DFT results

orthorhombic Cs<sub>2</sub>Cd<sub>3</sub>Te<sub>4</sub> (space group Ibam) / AM05 / E<sub>form</sub>: -0.69 eV per atom